Simulation summary

1. bare Si(001)-2×1, band of the wag of SiH2 bonded to two Si (mixed with the twist of SiH2 bonded to two Si; one mode per cell) at the reacting site after the step Si2H6(g) → Si2H5* + H* (at the two atoms of one dimer (bare Si and bare Si)), A_cell = 2.4 nm²: PBEsol (remark: the product may have lower forms) band position (harmonic approximation) 606 1/cm
2. amorphous SiO2 with 4.1 OH/nm², band of the N-C stretch of CH3 bonded to N (mixed with the C-C stretch of CH3 bonded to C; the lower in wavenumber of 2 such; 2 modes per cell) at the reacting site before the step O-H* + O-Hf(NEtMe)3* → (O)2Hf(NEtMe)2* + HNEtMe (earlier: Hf(NEtMe)4 binds at O-H and loses NEtMe as HNEtMe), A_cell = 1.5 nm²: r2SCAN+rVV10 (remark: such values missed their lab check in r2SCAN+rVV10; one small patch, and a learned potential made the glass) harmonic vibrational frequency (intensity-weighted average) 1009 1/cm